1. Hf0.5Zr0.5O2, o-phase, Pbca, antipolar, coherent with the (011) plane of the polar phase at -3% biaxial strain, in its own most stable orientation, one SQS supercell (Hf16Zr16O64): GGA-PBEsol (remark: not checked against measurements) energy relative to the polar Pca21 film -16.4 meV per formula unit
2. monoclinic (P21/c) Hf0.5Zr0.5O2 with Al on 12.5% of the cation sites and compensating vacancies on 3.12% of the O sites, clamped to the polar phase's (111) plane at 0% biaxial strain, in its own lowest orientation, one quasi-random Hf14Zr14Al4O62 cell: r²SCAN+rVV10 (remark: not checked against measurements; the polar phase is strongly distorted; a more distorted form of the stress-free polar phase is lower; the monoclinic phase is strongly distorted) energy relative to the polar Pca21 film 2.4 meV per formula unit
3. antipolar Pbca phase of Hf0.5Zr0.5O2 with 6.25% Sn substitution on the cation sublattice, coherent with the (111) plane of the polar phase at +2% biaxial strain, in its own most stable orientation, one SQS supercell (Hf15Zr15Sn2O64): r²SCAN (remark: not checked against measurements) energy relative to the polar Pca21 film 10.5 meV per formula unit
4. Ba-doped m-ZrO2 (P21/c), 6.25 cat% Ba, with 3.12% compensating O vacancies, coherent with the (001) plane of the polar phase at -2% biaxial strain, in its own most stable orientation, one SQS supercell (Zr30Ba2O62): r²SCAN (remark: not checked against measurements) energy relative to the polar Pca21 film -17.0 meV per formula unit
5. P21/c-phase HfO2 with an uncompensated oxygen-vacancy concentration of 3.12% of oxygen sites, epitaxially matched to polar-phase (001) at -2% in-plane biaxial strain, oriented to minimize its own energy, Hf32O62 cell: GGA-PBEsol (remark: not checked against measurements) energy relative to the polar Pca21 film -43.6 meV per formula unit
6. ZrO2 in the tetragonal P42/nmc structure with In replacing 6.25% of the cations, charge-balanced by vacancies on 1.56% of the O sites, coherent with the (111) plane of the polar phase at 0% biaxial strain, in its own most stable orientation, one SQS supercell (Zr30In2O63): r²SCAN (remark: the same calculation in r2SCAN+rVV10 missed its lab check) energy relative to the polar Pca21 film 18.5 meV per formula unit
7. tetragonal P42/nmc Hf0.5Zr0.5O2 with N occupying 3.12% of anion sites and compensating V_O on 1.56% of O sites, coherent with the (001) plane of the polar phase at -2% biaxial strain, in its own most stable orientation, one SQS supercell (Hf16Zr16O61N2): GGA-PBEsol (remark: the same calculation in r2SCAN+rVV10 missed its lab check) energy relative to the polar Pca21 film 19.3 meV per formula unit
8. tetragonal P42/nmc HfO2 with N occupying 3.12% of anion sites and compensating V_O on 1.56% of O sites, epitaxially matched to polar-phase (111) at +2% in-plane biaxial strain, oriented to minimize its own energy, Hf32O61N2 cell: GGA-PBEsol (remark: the same calculation in r2SCAN+rVV10 missed its lab check; the tetragonal cell is distorted, and is tetragonal only on average) energy relative to the polar Pca21 film 20.5 meV per formula unit
9. Lu-doped m-HfO2 (P21/c), 6.25 cat% Lu, with 1.56% compensating O vacancies, coherent with the (111) plane of the polar phase at +2% biaxial strain, in its own most stable orientation, one SQS supercell (Hf30Lu2O63): r²SCAN+rVV10 (remark: not checked against measurements) energy relative to the polar Pca21 film -9.6 meV per formula unit
10. Sn-doped monoclinic HfO2 (P21/c) with 6.25% of cation sites substituted, coherent with the (111) plane of the polar phase at 0% biaxial strain, in its own most stable orientation, one SQS supercell (Hf30Sn2O64): r²SCAN (remark: not checked against measurements; the monoclinic phase is strongly distorted) energy relative to the polar Pca21 film 8.6 meV per formula unit
11. HfO2 in the tetragonal P42/nmc structure with Gd replacing 6.25% of the cations, charge-balanced by vacancies on 1.56% of the O sites, coherent with the (001) plane of the polar phase at -2% biaxial strain, in its own most stable orientation, one SQS supercell (Hf30Gd2O63): LDA (remark: the same calculation in r2SCAN+rVV10 missed its lab check) energy relative to the polar Pca21 film 15.9 meV per formula unit
12. Ga-doped m-Hf0.5Zr0.5O2 (P21/c), 12.5 cat% Ga, with 3.12% compensating O vacancies, coherent with the (001) plane of the polar phase at -2% biaxial strain, in its own most stable orientation, one SQS supercell (Hf14Zr14Ga4O62): LDA (remark: not checked against measurements) energy relative to the polar Pca21 film -39.5 meV per formula unit